DFT results

formula, theory, work of separation [J m⁻²], shortest film–substrate distance [Å], interface dipole barrier [eV]
P-3m1 HfS2(0001) on 6H SiC(0001)B, r2SCAN+rVV10, 0.79, 2.21, 0.19